HISS predicts that Mg$_{2}$AgGaTe$_{4}$ (space group I$\bar{4}$2m) has a calculated band gap of 2.6 eV.
r²SCAN+D3(BJ) gives γ-indium monoselenide (pressure: 4 GPa) a calculated band gap of 1.0 eV. Measurements on InSe (γ, R3m) at ambient pressure find a band gap of 1.29 eV.
hybrid DFT (HSE06) predicts that RbK5P2 (space group P3m1) has a calculated band gap of 0.8 eV.
r²SCAN+rVV10 gives MgTaRh$_{2}$ (space group Fm$\bar{3}$m) a calculated band gap of 0.0 eV.
TASK gives Sr$_{3}$As$_{2}$ (strontium arsenide) (space group P$\bar{3}$m1) a calculated band gap of 1.5 eV.
GW (G0W0 from r²SCAN) predicts that CaTiO$_{3}$ (calcium titanate) (space group Imma) has a calculated band gap of 3.9 eV. Measurements on CaTiO3 (Pnma) find a band gap of 3.5 eV (approximate value).
hybrid DFT (HSE06) gives ordered CuSn$_{0.5}$Ge$_{0.5}$As$_{2}$ (space group I$\bar{4}$) a calculated band gap of 0.0 eV.
optB86b-vdW predicts that V2GaC (space group R-3m) has a calculated band gap of 0.0 eV.
HSE12 predicts that VGa (space group Cmcm) has a calculated band gap of 0.0 eV. In the lab, VGa (phase not stated) shows a band gap of 0 eV (a metal, no gap).
MS2 gives ZrPbO$_{4}$ (space group Cmmm) (at the lattice parameters of ZrSnO$_{4}$) a calculated band gap of 1.9 eV.
hybrid DFT (HSE06) predicts that LuScBiTe (space group P1) has a calculated band gap of 0.0 eV.
hybrid DFT (HSE06) gives ordered Sc$_{0.375}$In$_{0.375}$Ga$_{0.25}$N (space group P2/m) (ε$_{biax}$ = -1.2% in the (010) plane) a calculated band gap of 2.5 eV.
HSE06+D3 predicts that GaCl2I (space group P-1) (at 1 GPa) has a calculated band gap of 4.3 eV.
hybrid DFT (HSE06) predicts that Ti$_{6}$SeO$_{5}$ (space group P$\bar{6}$2m) has a calculated band gap of 0.0 eV.
WC predicts that ordered SnSe$_{0.5}$Te$_{0.5}$ (space group Pmmn) has a calculated band gap of 0.0 eV.
GW (G0W0 from HSE06) gives β-barium hexafluorozirconate (ε$_{biax}$ = -1.5% in the (001) plane) a calculated band gap of 11.2 eV.
DFT (LDA) gives SrAuP (space group Cmc2$_{1}$) a calculated band gap of 0.0 eV.
r²SCAN+rVV10 gives CaB$_{2}$GeO$_{6}$ (space group R$\bar{3}$) a calculated band gap of 5.4 eV.
DFT (r2SCAN) gives RbCdIrBr$_{4}$Cl$_{2}$ (space group C2) (+3.6% biaxial (100) strain at constant perpendicular cell length) a calculated band gap of 2.2 eV.
DFT (r2SCAN) predicts that ordered Hf$_{2.5}$Zr$_{0.5}$As$_{4}$ (space group I$\bar{4}$) has a calculated band gap of 0.0 eV.
hybrid DFT (HSE06) predicts that In$_{3}$Au$_{3}$AlAs$_{7}$ (space group R3m) has a calculated band gap of 0.0 eV.
HSE03+SOC gives ordered Rb$_{2}$S$_{0.5}$Se$_{0.5}$ (space group P4/mmm) (ε$_{biax}$ = -1% in the (001) plane) a calculated band gap of 2.5 eV.
hybrid DFT (HSE06) gives orthorhombic platinum silicide (+1% uniaxial strain parallel to [001]) a calculated band gap of 0.0 eV. When unstrained PtSi (B31, Pnma) is measured, the band gap is 0 eV (a metal, no gap).
hybrid DFT (HSE06) gives ordered PbHg$_{0.5}$Zn$_{1.5}$Te$_{3}$ (space group P3m1) a calculated band gap of 0.9 eV.